Computed values

| Formula | System | Method | Remark | Result |
|---|---|---|---|---|
| F-43m SiGe containing 3.7×10²⁰ cm⁻³ of Sb_Si defects (1.56% of Si sites) | ordered alloy supercell, periodic charge-neutral doping, pristine r2SCAN lattice constants, SOC not included | DFT (r2SCAN) | not checked against measurements | ΔEV on doping (host-core aligned) -0.021 eV; VBM spectral weight 99 %; Sb share of the VB edge 1.2 %; doping-induced conduction band edge shift (aligned at the host cores) -0.032 eV; Bloch spectral weight of the CB edge 99 %; percentage contribution of antimony to the conduction band minimum (CBM) 2.8 % |
| SiGe:Sn (F-43m, [Sn] = 1.5×10²¹ cm⁻³, 6.25% of the Ge sublattice) | ordered alloy supercell, periodic charge-neutral doping, pristine r2SCAN lattice constants, SOC not included | TASK on r²SCAN geometries | not checked against measurements | ΔEV on doping (host-core aligned) 0.052 eV; VBM spectral weight 98 %; Sn share of the VB edge 5.9 %; doping-induced conduction band edge shift (aligned at the host cores) 0.003 eV; Bloch spectral weight of the CB edge 99 %; percentage contribution of tin to the conduction band minimum (CBM) 3.8 % |
| F-43m SiGe containing 2.2×10²⁰ cm⁻³ of In_Si defects (0.926% of Si sites) | ordered alloy supercell, periodic charge-neutral doping, pristine r2SCAN lattice constants, SOC not included | LAK on r²SCAN geometries | not checked against measurements | ΔEV on doping (host-core aligned) 0.077 eV; VBM spectral weight 89 %; In share of the VB edge 3.3 %; doping-induced conduction band edge shift (aligned at the host cores) 0.016 eV; Bloch spectral weight of the CB edge 99 %; percentage contribution of indium to the conduction band minimum (CBM) 0.3 % |
| F-43m SiGe containing 8.7×10²⁰ cm⁻³ of In_Ge defects (3.7% of Ge sites) | ordered alloy supercell, periodic charge-neutral doping, pristine r2SCAN lattice constants, SOC not included | TASK on r²SCAN geometries | not checked against measurements | ΔEV on doping (host-core aligned) 0.246 eV; VBM spectral weight 84 %; In share of the VB edge 8.6 %; doping-induced conduction band edge shift (aligned at the host cores) 0.065 eV; Bloch spectral weight of the CB edge 97 %; percentage contribution of indium to the conduction band minimum (CBM) 1.3 % |
| P6_3mc GaN with a substitutional Se_N concentration of 9.2×10²⁰ cm⁻³ (2.08% of N sites) | neutral dopants on a regular lattice, r2SCAN cell of the dopant-free crystal, SOC off | HSE06 on r²SCAN geometries | not checked against measurements | ΔEV on doping (host-core aligned) -0.011 eV; VBM spectral weight 98 %; Se share of the VB edge 2.5 %; doping-induced conduction band edge shift (aligned at the host cores) -0.105 eV; Bloch spectral weight of the CB edge 97 %; percentage contribution of selenium to the conduction band minimum (CBM) 0.7 % |
| hexagonal GaN (P63mc) with S substituting for 2.78% of the N atoms (1.2×10²¹ cm⁻³) | neutral dopants on a regular lattice, r2SCAN cell of the dopant-free crystal, SOC off | TASK on r²SCAN geometries | not checked against measurements | ΔEV on doping (host-core aligned) -0.044 eV; VBM spectral weight 98 %; S share of the VB edge 1.4 %; doping-induced conduction band edge shift (aligned at the host cores) -0.043 eV; Bloch spectral weight of the CB edge 97 %; percentage contribution of sulfur to the conduction band minimum (CBM) 0.8 % |
| heavily Te-doped 4H-SiC (P6_3mc) with 6.25% substitution on the Si sublattice (3.0×10²¹ cm⁻³) | ordered neutral k-site dopants, 4 C neighbors, undoped-host lattice (r2SCAN), site sym. m, w/o SOC | HSE06 on r²SCAN geometries | not checked against measurements; its carriers are neither clearly free nor bound | ΔEV on doping (host-core aligned) -0.134 eV; VBM spectral weight 91 %; Te share of the VB edge 2.6 %; VBM spin splitting (minority − majority) 0.008 eV |
| Ge (Fd-3m) with Sn on 3.12% of the Ge sites (1.4×10²¹ cm⁻³) | periodic array of neutral dopants, at the undoped r2SCAN lattice, no spin-orbit coupling, conduction band edge taken at L | HSE06 on r²SCAN geometries | not checked against measurements | ΔEV on doping (host-core aligned) 0.037 eV; VBM spectral weight 98 %; Sn share of the VB edge 4.5 %; doping-induced conduction band edge shift (aligned at the host cores) 0.038 eV; Bloch spectral weight of the CB edge 97 %; percentage contribution of tin to the conduction band minimum (CBM) 2.4 % |
| InP (F-43m) with Si on 6.25% of the P sites (1.2×10²¹ cm⁻³) | periodic array of neutral dopants, at the undoped r2SCAN+rVV10 lattice, no spin-orbit coupling | HSE06 on r²SCAN geometries | not checked against measurements | ΔEV on doping (host-core aligned) 0.248 eV; VBM spectral weight 89 %; Si share of the VB edge 8.3 %; doping-induced conduction band edge shift (aligned at the host cores) 0.157 eV; Bloch spectral weight of the CB edge 97 %; percentage contribution of silicon to the conduction band minimum (CBM) 2.1 % |
| In₂O₃ (cubic, Ia-3) with 6.25% Si occupancy of the In sublattice (1.9×10²¹ cm⁻³) | ordered array of neutral impurities, 6 nearest-neighbor O, pure host's r2SCAN lattice, local symmetry -3, spin-orbit coupling neglected | HSE06 on r²SCAN geometries | not checked against measurements; another form is close in energy, and other methods may prefer it | ΔEV on doping (host-core aligned) 0.012 eV; VBM spectral weight 78 %; Si share of the VB edge 0.1 %; doping-induced conduction band edge shift (aligned at the host cores) -0.282 eV; Bloch spectral weight of the CB edge 97 %; percentage contribution of silicon to the conduction band minimum (CBM) 2.1 % |
| In₂O₃ in the Ia-3 structure with 3.12% substitution of In by Ga (9.5×10²⁰ cm⁻³) | ordered array of neutral impurities, 6 nearest-neighbor O, pure host's r2SCAN lattice, local symmetry -3, spin-orbit coupling neglected | DFT (r2SCAN) | not checked against measurements; another form is close in energy, and other methods may prefer it | ΔEV on doping (host-core aligned) 0.014 eV; VBM spectral weight 98 %; Ga share of the VB edge 0.2 %; doping-induced conduction band edge shift (aligned at the host cores) -0.013 eV; Bloch spectral weight of the CB edge 100 %; percentage contribution of gallium to the conduction band minimum (CBM) 1.6 % |
| Nb-doped 2H-MoS₂ (P63/mmc, 12.5% of Mo sites substituted, 2.3×10²¹ cm⁻³) | layered bulk, periodic dopants (q = 0), undoped r2SCAN+rVV10 cell, w/o SOC | TASK on r²SCAN+rVV10 geometries | not checked against measurements | ΔEV on doping (host-core aligned) 0.250 eV; VBM spectral weight 91 %; Nb share of the VB edge 9.8 %; doping-induced conduction band edge shift (aligned at the host cores) 0.088 eV; Bloch spectral weight of the CB edge 88 %; percentage contribution of niobium to the conduction band minimum (CBM) 1.1 % |
| Si3Ge (P-4m2) with As on 0.694% of the Si sites (2.5×10²⁰ cm⁻³) | ordered alloy, periodic array of neutral dopants, site beside 2 Si and 2 Ge, at the undoped r2SCAN lattice, site symmetry mm2, no spin-orbit coupling | LAK on r²SCAN geometries | not checked against measurements; another form is close in energy, and other methods may prefer it | ΔEV on doping (host-core aligned) -0.014 eV; VBM spectral weight 99 %; As share of the VB edge 0.3 %; doping-induced conduction band edge shift (aligned at the host cores) -0.023 eV; Bloch spectral weight of the CB edge 100 %; percentage contribution of arsenic to the conduction band minimum (CBM) 0.9 % |
| hexagonal ZnO (P63mc) with Sc substituting for 6.25% of the Zn atoms (2.6×10²¹ cm⁻³) | neutral dopants on a regular lattice, r2SCAN cell of the dopant-free crystal, SOC off | DFT (r2SCAN) | not checked against measurements | ΔEV on doping (host-core aligned) -0.016 eV; VBM spectral weight 76 %; Sc share of the VB edge 0.1 %; doping-induced conduction band edge shift (aligned at the host cores) 0.021 eV; Bloch spectral weight of the CB edge 97 %; percentage contribution of scandium to the conduction band minimum (CBM) 2.3 % |
| heavily Bi-doped 4H-SiC (P6_3mc) with 6.25% substitution on the Si sublattice (3.0×10²¹ cm⁻³) | ordered array of neutral impurities on quasi-cubic (k) sites, 4 nearest-neighbor C, pure host's r2SCAN lattice, local symmetry 3m, spin-orbit coupling neglected | TASK on r²SCAN geometries | not checked against measurements; another form is close in energy, and other methods may prefer it; its carriers are neither clearly free nor bound | ΔEV on doping (host-core aligned) -0.017 eV; VBM spectral weight 83 %; Bi share of the VB edge 7.2 % |
| Si (Fd-3m) with Te on 1.85% of the Si sites (9.2×10²⁰ cm⁻³) | periodic array of neutral dopants, at the undoped r2SCAN lattice, no spin-orbit coupling | TASK on r²SCAN geometries | not checked against measurements | ΔEV on doping (host-core aligned) -0.110 eV; VBM spectral weight 97 %; Te share of the VB edge 3.2 %; doping-induced conduction band edge shift (aligned at the host cores) -0.212 eV; Bloch spectral weight of the CB edge 78 %; percentage contribution of tellurium to the conduction band minimum (CBM) 8.6 % |